Task: estimate the r2SCAN+SOC result for a substitutional vanadium impurity at the titanium site (site 2 of 2) in Ti2AlN [R3m, #160] (substitution level 1/14).
Answer: DOS near E_F (about ±0.4 eV) 0.421 states/eV per atom